We ran r2SCAN+rVV10 on hafnium trisulfide (HfS3) (P2_1/m) ((001)-plane biaxial strain: +1.5%) and found that its m_e* is 0.66 mₑ. We ran GGA-PBEsol on ordered In0.5Ga0.5P0.75Sb0.25 (Amm2) ((010)-plane biaxial strain: +3%) and found that its E(ε) − E(0) is 16.83 meV atom⁻¹ and its average in-plane stress (tensile positive) is 3.585 GPa.